| Crystal | Case | Method | Remark | Result |
|---|---|---|---|---|
| amorphous mixed oxide of indium, gallium and zinc in the atomic proportions 3:1:1 | O atom (neighbours In at 2.08 Å (which has 5 O), In at 2.20 Å (6 O), In at 2.22 Å (5 O), In at 2.34 Å (5 O); 2.47 Å from the defect) at an O vacancy (charge +2; the missing O was bonded to 3 In and 1 Zn; nearest metals In at 2.2 Å, In at 2.4 Å, Zn at 2.7 Å, In at 2.7 Å and Zn at 2.9 Å) | r²SCAN with a full core hole | such values missed their lab check; a learned potential made the glass | shift of the onset of the O K-edge absorption (relative to the same atom without the defect) -0.15 eV; shift of the centroid of the O K-edge absorption (relative to the same atom without the defect) 0.02 eV |
| amorphous GaZnO_x (Ga/Zn = 5/1) | O atom (of a hydroxyl; neighbours Ga at 1.90 Å (which has 4 O), Ga at 1.90 Å (4 O); H at 0.969 Å; 0.97 Å from the defect) at interstitial H (charge +1; as a hydroxyl; nearest metals Ga at 2.5 Å, Ga at 2.5 Å, Ga at 2.8 Å, Zn at 3.1 Å and Zn at 3.3 Å) | LAK with a full core hole on r²SCAN geometries | such values missed their lab check; a learned potential made the glass | shift of the onset of the O K-edge absorption (relative to the same atom without the defect) 2.54 eV; shift of the centroid of the O K-edge absorption (relative to the same atom without the defect) 1.34 eV |
| amorphous mixed oxide of indium, gallium and zinc in the atomic proportions 3:2:1 | O atom (neighbours Ga at 1.81 Å (which has 4 O), Zn at 2.06 Å (5 O), In at 2.23 Å (6 O), In at 2.31 Å (6 O); 2.72 Å from the defect) at an O vacancy (charge +2; the missing O was bonded to 1 In, 2 Ga and 1 Zn; nearest metals Zn at 2.4 Å, Ga at 2.5 Å, In at 2.8 Å, Ga at 2.9 Å and Ga at 3.5 Å) | r²SCAN with half a core hole | such values missed their lab check; a learned potential made the glass | shift of the onset of the O K-edge absorption (relative to the same atom without the defect) -0.02 eV; shift of the centroid of the O K-edge absorption (relative to the same atom without the defect) -0.09 eV |
| low-density a-InGaZnO4 (ρ = 5.53 g/cm³) | O atom (neighbours Ga at 1.90 Å (which has 4 O), Zn at 1.96 Å (5 O), In at 2.07 Å (4 O); 2.66 Å from the defect) at an O vacancy (charge 0; the missing O was bonded to 4 In; nearest metals In at 2.0 Å, In at 2.1 Å, In at 2.5 Å, In at 2.5 Å and Ga at 3.5 Å) | r²SCAN with a full core hole | such values missed their lab check; a learned potential made the glass | shift of the onset of the O K-edge absorption (relative to the same atom without the defect) -0.68 eV; shift of the centroid of the O K-edge absorption (relative to the same atom without the defect) -0.18 eV |
| amorphous In-Ga-Zn oxide (In:Ga:Zn = 1:3:2) | O atom (neighbours Ga at 1.84 Å (which has 4 O), Ga at 1.90 Å (5 O), In at 2.11 Å (5 O); 2.9 Å from the defect) at an O vacancy (charge +2; the missing O was bonded to 2 Ga and 1 Zn; nearest metals Ga at 1.9 Å, Zn at 2.6 Å, Ga at 2.6 Å, Ga at 3.3 Å and Zn at 3.4 Å) | r²SCAN with a full core hole | such values missed their lab check; a learned potential made the glass | shift of the onset of the O K-edge absorption (relative to the same atom without the defect) -0.57 eV; shift of the centroid of the O K-edge absorption (relative to the same atom without the defect) 0.04 eV |
| amorphous mixed oxide of indium, gallium and zinc in the atomic proportions 2:1:2 | O atom (of a hydroxyl; neighbours Ga at 1.86 Å (which has 4 O), Zn at 2.00 Å (4 O); H at 0.975 Å; 0.97 Å from the defect) at interstitial H (charge +1; as a hydroxyl; nearest metals Ga at 2.4 Å, Zn at 2.4 Å, Ga at 2.9 Å, Zn at 3.0 Å and In at 3.3 Å) | r²SCAN with a full core hole | such values missed their lab check; a learned potential made the glass | shift of the onset of the O K-edge absorption (relative to the same atom without the defect) 2.32 eV; shift of the centroid of the O K-edge absorption (relative to the same atom without the defect) 1.50 eV |
| amorphous In-Zn oxide (In:Zn = 1:3) | hydroxyl's O at interstitial H (charge +1) | LAK with a full core hole on r²SCAN geometries | such values missed their lab check; a learned potential made the glass; some sites include a lasting rearrangement of the glass | shift of the onset of the O K-edge absorption (relative to the same atom without the defect, highest of 31 sites) 2.34 eV; scatter (1σ) of the shift of the onset of the O K-edge absorption (over 31 sites) 0.25 eV; shift of the onset of the O K-edge absorption (relative to the same atom without the defect, mean over the 6 sites where it's bonded to 2 In and 1 Zn) 1.72 eV; shift of the onset of the O K-edge absorption (relative to the same atom without the defect, mean over the 4 sites where it's bonded to 1 In and 1 Zn) 1.74 eV; shift of the onset of the O K-edge absorption (relative to the same atom without the defect, mean over the 8 sites where it's bonded to 1 In and 2 Zn) 1.89 eV; shift of the onset of the O K-edge absorption (relative to the same atom without the defect, mean over the 12 sites where it's bonded to 3 Zn) 1.82 eV |
| amorphous InZnO_x (In/Zn = 5/1) | O atom (of a hydroxyl; neighbours In at 2.22 Å (which has 5 O), In at 2.26 Å (5 O), In at 2.27 Å (6 O); H at 1.002 Å; 1.0 Å from the defect) at interstitial H (charge +1; as a hydroxyl; nearest metals In at 2.5 Å, In at 2.6 Å, In at 2.7 Å, In at 2.8 Å and Zn at 2.9 Å) | r²SCAN with half a core hole | such values missed their lab check; a learned potential made the glass | shift of the onset of the O K-edge absorption (relative to the same atom without the defect) 1.60 eV; shift of the centroid of the O K-edge absorption (relative to the same atom without the defect) 1.84 eV |
| amorphous InGaO_x (In/Ga = 1/5) | O atom (neighbours Ga at 1.80 Å (which has 4 O), Ga at 1.82 Å (3 O); 2.64 Å from the defect) at an O vacancy (charge 0; the missing O was bonded to 1 In and 2 Ga; nearest metals Ga at 1.3 Å, Ga at 1.8 Å, In at 2.4 Å, Ga at 3.3 Å and Ga at 3.6 Å) | r²SCAN with half a core hole | such values missed their lab check; a learned potential made the glass | shift of the onset of the O K-edge absorption (relative to the same atom without the defect) -1.26 eV; shift of the centroid of the O K-edge absorption (relative to the same atom without the defect) -0.32 eV |
| amorphous GaZnO_x (Ga/Zn = 1/2) | O atom (neighbours Zn at 1.95 Å (which has 3 O), Zn at 1.96 Å (4 O), Zn at 1.98 Å (5 O), Zn at 1.99 Å (4 O); 2.65 Å from the defect) at an O vacancy (charge 0; the missing O was bonded to 1 Ga and 3 Zn; nearest metals Zn at 1.4 Å, Ga at 1.7 Å, Zn at 1.9 Å, Zn at 2.4 Å and Zn at 3.4 Å) | r²SCAN with a full core hole | such values missed their lab check; a learned potential made the glass | shift of the onset of the O K-edge absorption (relative to the same atom without the defect) -0.22 eV; shift of the centroid of the O K-edge absorption (relative to the same atom without the defect) -0.02 eV |
| amorphous mixed oxide of indium, gallium and zinc in the atomic proportions 2:1:3 | O atom (neighbours Zn at 1.90 Å (which has 4 O), Ga at 1.92 Å (4 O), Zn at 1.96 Å (4 O), In at 2.27 Å (6 O); 2.8 Å from the defect) at an O vacancy (charge +2; the missing O was bonded to 2 In and 1 Zn; nearest metals Zn at 2.4 Å, Zn at 2.6 Å, In at 2.7 Å, In at 3.0 Å and In at 3.1 Å) | LAK with a full core hole on r²SCAN geometries | such values missed their lab check; a learned potential made the glass | shift of the onset of the O K-edge absorption (relative to the same atom without the defect) -0.50 eV; shift of the centroid of the O K-edge absorption (relative to the same atom without the defect) -0.26 eV |
| amorphous In-Ga oxide (In:Ga = 1:2) | O atom (of a hydroxyl; neighbours Ga at 1.85 Å (which has 4 O), In at 2.20 Å (6 O); H at 1.003 Å; 1.0 Å from the defect) at interstitial H (charge +1; as a hydroxyl; nearest metals Ga at 2.4 Å, Ga at 2.5 Å, In at 2.6 Å, Ga at 2.9 Å and In at 3.3 Å) | r²SCAN with half a core hole | such values missed their lab check; a learned potential made the glass; includes a lasting rearrangement of the glass | shift of the onset of the O K-edge absorption (relative to the same atom without the defect) 0.81 eV; shift of the centroid of the O K-edge absorption (relative to the same atom without the defect) 0.86 eV |
| amorphous InZnO_x (In/Zn = 1/5) | O atom (neighbours Zn at 2.02 Å (which has 3 O), Zn at 2.05 Å (4 O), Zn at 2.08 Å (4 O), Zn at 2.11 Å (4 O), Zn at 2.17 Å (4 O); 2.75 Å from the defect) at an O vacancy (charge 0; the missing O was bonded to 4 Zn; nearest metals Zn at 1.7 Å, Zn at 1.8 Å, Zn at 1.9 Å, Zn at 2.1 Å and Zn at 3.2 Å) | r²SCAN with half a core hole | such values missed their lab check; a learned potential made the glass; it may ionize in a larger cell | shift of the onset of the O K-edge absorption (relative to the same atom without the defect) -0.58 eV; shift of the centroid of the O K-edge absorption (relative to the same atom without the defect) -0.19 eV |
| amorphous In-Ga oxide (In:Ga = 1:1) | O atom (neighbours Ga at 1.84 Å (which has 4 O), Ga at 1.88 Å (3 O), In at 2.17 Å (6 O); 2.49 Å from the defect) at an O vacancy (charge 0; the missing O was bonded to 1 In and 2 Ga; nearest metals Ga at 1.5 Å, In at 1.6 Å, Ga at 2.6 Å, Ga at 3.3 Å and In at 3.4 Å) | r²SCAN with half a core hole | such values missed their lab check; a learned potential made the glass | shift of the onset of the O K-edge absorption (relative to the same atom without the defect) -0.34 eV; shift of the centroid of the O K-edge absorption (relative to the same atom without the defect) -0.30 eV |
| amorphous mixed oxide of indium, gallium and zinc in the atomic proportions 4:2:3 | O atom (neighbours Ga at 1.83 Å (which has 4 O), Zn at 2.00 Å (4 O), In at 2.11 Å (5 O); 2.72 Å from the defect) at an O vacancy (charge 0; the missing O was bonded to 2 In and 2 Zn; nearest metals Zn at 1.8 Å, In at 1.9 Å, Zn at 2.1 Å, In at 2.4 Å and Ga at 3.4 Å) | r²SCAN with half a core hole | such values missed their lab check; a learned potential made the glass | shift of the onset of the O K-edge absorption (relative to the same atom without the defect) -0.41 eV; shift of the centroid of the O K-edge absorption (relative to the same atom without the defect) -0.25 eV |
| amorphous mixed oxide of indium, gallium and zinc in the atomic proportions 1:4:1 | O atom (neighbours Ga at 1.90 Å (which has 4 O), Ga at 1.99 Å (5 O), In at 2.14 Å (6 O), In at 2.60 Å (5 O); 2.51 Å from the defect) at an O vacancy (charge 0; the missing O was bonded to 1 In and 2 Ga; nearest metals Ga at 1.3 Å, In at 1.9 Å, Ga at 2.0 Å, Zn at 3.3 Å and Ga at 3.4 Å) | r²SCAN with a full core hole | such values missed their lab check; a learned potential made the glass | shift of the onset of the O K-edge absorption (relative to the same atom without the defect) -0.57 eV; shift of the centroid of the O K-edge absorption (relative to the same atom without the defect) -0.11 eV |
| amorphous mixed oxide of indium, gallium and zinc in the atomic proportions 2:3:1 | O atom (neighbours Ga at 1.81 Å (which has 4 O), Ga at 1.87 Å (4 O), Zn at 1.92 Å (4 O); 2.65 Å from the defect) at an O vacancy (charge 0; the missing O was bonded to 1 In, 2 Ga and 1 Zn; nearest metals In at 1.6 Å, Ga at 1.7 Å, Ga at 2.3 Å, Zn at 2.8 Å and Ga at 3.4 Å) | LAK with a full core hole on r²SCAN geometries | such values missed their lab check; a learned potential made the glass | shift of the onset of the O K-edge absorption (relative to the same atom without the defect) -0.46 eV; shift of the centroid of the O K-edge absorption (relative to the same atom without the defect) 0.10 eV |
| amorphous mixed oxide of indium, gallium and zinc in the atomic proportions 2:1:1 | O atom (neighbours Ga at 1.89 Å (which has 3 O), Zn at 1.98 Å (4 O), In at 2.09 Å (5 O); 2.6 Å from the defect) at an O vacancy (charge 0; the missing O was bonded to 2 In and 1 Ga; nearest metals Ga at 1.6 Å, In at 1.7 Å, In at 2.2 Å, Zn at 3.8 Å and In at 3.9 Å) | LAK with a full core hole on r²SCAN geometries | such values missed their lab check; a learned potential made the glass | shift of the onset of the O K-edge absorption (relative to the same atom without the defect) -0.94 eV; shift of the centroid of the O K-edge absorption (relative to the same atom without the defect) -0.07 eV |
| amorphous GaZnO_x (Ga/Zn = 1/5) | O atom (neighbours Zn at 1.98 Å (which has 4 O), Zn at 2.02 Å (4 O), Zn at 2.10 Å (3 O), Zn at 2.16 Å (4 O), Zn at 2.30 Å (4 O); 2.86 Å from the defect) at an O vacancy (charge 0; the missing O was bonded to 4 Zn; nearest metals Zn at 1.5 Å, Zn at 1.5 Å, Zn at 1.9 Å, Zn at 2.4 Å and Zn at 3.4 Å) | LAK with a full core hole on r²SCAN geometries | such values missed their lab check; a learned potential made the glass | shift of the onset of the O K-edge absorption (relative to the same atom without the defect) -0.64 eV; shift of the centroid of the O K-edge absorption (relative to the same atom without the defect) -0.03 eV |
| amorphous In-Zn oxide (In:Zn = 1:2) | O atom (neighbours Zn at 1.94 Å (which has 4 O), Zn at 1.97 Å (3 O), Zn at 2.07 Å (4 O), Zn at 2.17 Å (5 O); 2.73 Å from the defect) at an O vacancy (charge +2; the missing O was bonded to 1 In and 3 Zn; nearest metals Zn at 2.0 Å, Zn at 2.2 Å, In at 2.4 Å, Zn at 2.7 Å and Zn at 3.3 Å) | r²SCAN with half a core hole | such values missed their lab check; a learned potential made the glass; includes a lasting rearrangement of the glass | shift of the onset of the O K-edge absorption (relative to the same atom without the defect) -0.23 eV; shift of the centroid of the O K-edge absorption (relative to the same atom without the defect) 0.14 eV |
| amorphous mixed oxide of indium, gallium and zinc in the atomic proportions 1:3:6 | O atom (of a hydroxyl; neighbours Ga at 1.89 Å (which has 4 O), Zn at 2.10 Å (5 O), Zn at 2.21 Å (4 O); H at 0.977 Å; 0.98 Å from the defect) at interstitial H (charge +1; as a hydroxyl; nearest metals Zn at 2.3 Å, Ga at 2.5 Å, Ga at 2.6 Å, Zn at 2.7 Å and Ga at 3.1 Å) | LAK with a full core hole on r²SCAN geometries | such values missed their lab check; a learned potential made the glass | shift of the onset of the O K-edge absorption (relative to the same atom without the defect) 2.10 eV; shift of the centroid of the O K-edge absorption (relative to the same atom without the defect) 0.76 eV |
| amorphous mixed oxide of indium, gallium and zinc in the atomic proportions 10:1:1 | O atom (neighbours In at 2.14 Å (which has 5 O), In at 2.15 Å (5 O), In at 2.26 Å (6 O), In at 2.40 Å (5 O); 2.37 Å from the defect) at an O vacancy (charge +2; the missing O was bonded to 4 In; nearest metals In at 2.1 Å, In at 2.2 Å, In at 2.5 Å, In at 2.6 Å and Zn at 3.4 Å) | r²SCAN with a full core hole | such values missed their lab check; a learned potential made the glass | shift of the onset of the O K-edge absorption (relative to the same atom without the defect) -0.47 eV; shift of the centroid of the O K-edge absorption (relative to the same atom without the defect) -0.14 eV |
| amorphous In-Ga-Zn oxide (In:Ga:Zn = 4:1:1) | O atom (of those within 4 Å) whose 1s level changes most at an O vacancy (charge +2) | LAK with a full core hole on r²SCAN geometries | such values missed their lab check; a learned potential made the glass; some sites include a lasting rearrangement of the glass | shift of the onset of the O K-edge absorption (relative to the same atom without the defect, mean over the 5 sites where it's bonded to 3 In) -0.18 eV; shift of the onset of the O K-edge absorption (relative to the same atom without the defect, mean over the 6 sites where it's bonded to 4 In) -0.18 eV; shift of the onset of the O K-edge absorption (relative to the same atom without the defect, mean over the 4 sites where it's bonded to 1 In, 1 Ga and 1 Zn) -0.33 eV; shift of the centroid of the O K-edge absorption (relative to the same atom without the defect, mean over 31 sites) -0.13 eV; shift of the centroid of the O K-edge absorption (relative to the same atom without the defect, lowest of 31 sites) -0.59 eV; shift of the centroid of the O K-edge absorption (relative to the same atom without the defect, highest of 31 sites) 0.73 eV |
| amorphous InZnO_x (In/Zn = 2/1) | O atom (neighbours Zn at 1.98 Å (which has 3 O), Zn at 2.09 Å (5 O), In at 2.20 Å (6 O), In at 2.23 Å (5 O); 2.45 Å from the defect) at an O vacancy (charge 0; the missing O was bonded to 3 In and 1 Zn; nearest metals In at 1.7 Å, Zn at 1.8 Å, In at 2.2 Å, In at 3.0 Å and In at 3.3 Å) | LAK with a full core hole on r²SCAN geometries | such values missed their lab check; a learned potential made the glass; it may ionize in a larger cell | shift of the onset of the O K-edge absorption (relative to the same atom without the defect) -0.33 eV; shift of the centroid of the O K-edge absorption (relative to the same atom without the defect) -0.43 eV |